Simulation summary

Q: What does r2SCAN+rVV10 give for Bi3Se4 (Cmmm)?
A: The width of the hyperbolic frequency range is 0.17 eV and the average interband ε₂ between 800 and 2500 nm is 5.2.

Q: What does r2SCAN shifted to the HSE06 gap give for Ca3USc2As6 (C2/m)?
A: The refractive index at 589 nm approximately along c* is 4.24, the principal refractive index at 589 nm (9° from a) is 4.87 and the n (E ∥ b, λ = 589 nm) is 4.94.

Q: What does r2SCAN meta-GGA give for AsPZr2 (P63/mmc)?
A: The E_f is -1.50 eV/atom.

Q: What does r2SCAN+rVV10 shifted to the HSE06 gap give for Cr2TiO8 (C2/c)?
A: The refractive index at 589 nm for light polarized almost perpendicular to the bc plane is 2.15, the n (E ∥ b, λ = 589 nm) is 2.34 and the RI at 589 nm (8° from the c axis) is 2.36.